Simulation summary

Task: estimate the MS2 result for MnMo$_{2}$Ti (space group No. 216) (at the lattice parameters of WMo$_{2}$Mn).
Answer: density of states within about 0.2 eV of the Fermi level 0.860 states/eV per atom and mean Fermi velocity 3.676 10⁵ m/s